We ran RPBE on rescaled PBEsol geometries on the [11-2]-oriented open step edge on the (111) face of CoSi2 (cubic fluorite, unreconstructed, terrace termination: full Si-Co-Si layer, step height: one layer, vicinal plane: (132), terrace width: 7.5 Å, edge: second lowest in PBEsol energy at midpoint μ, least coordinated edge atom: Si (CN 5), edge composition: stoichiometric) (remark: such dipoles came out smaller than the few measured ones) and found that its step dipole per period along the edge (positive values lower the work function) is 0.366 D. We ran DD-PBE0 + transition-state theory with r2SCAN prefactors on an O vacancy binding two H atoms in amorphous In-Ga-Zn-O (In:Ga:Zn = 1:3:2) (site average) (remark: a learned potential made the glass; not checked against measurements) and found that its log10 rate constant (s⁻¹) for the lowest-barrier conversion of two metal-bound H into one metal-bound H and a hydroxyl, q = 0, T = 100 °C is -5.6, its log10 rate constant (s⁻¹) for the lowest-barrier conversion of two metal-bound H into one metal-bound H and a hydroxyl, q = 0, T = 250 °C is -0.1 and its log10 rate constant (s⁻¹) for the lowest-barrier conversion of two metal-bound H into one metal-bound H and a hydroxyl, q = 0, T = 400 °C is 3.0. When an oxygen interstitial defect in CuAl2 [I4/mcm, tetragonal] is calculated with r2SCAN + defect scattering theory (remark: not checked against measurements), the orientationally averaged specific residual resistivity (dilute limit) is 8.34 μΩ cm per at.%, the Δρ0,a/c in the dilute limit is 9.01 μΩ cm per at.% and the out-of-plane (c-axis) residual resistivity per at.%, dilute limit is 6.98 μΩ cm per at.%. When an isolated 1.48 nm thick (110) slab of RuAl [Pm-3m, cubic] (7 ML, T = 300 K, I ∥ [001]) is calculated with r2SCAN meta-GGA (remark: not checked against measurements; magnetic here, unlike the bulk, perhaps spuriously; functionals differ widely on its moments), the ballistic conductance per unit width for a Fermi level shift of -0.2 eV is 23.3 G₀/nm, the ballistic conductance per unit width for a Fermi level shift of -0.1 eV is 22.4 G₀/nm, the ballistic conductance per unit width for a Fermi level shift of +0.1 eV is 19.8 G₀/nm and the ballistic conductance per unit width for a Fermi level shift of +0.2 eV is 18.5 G₀/nm.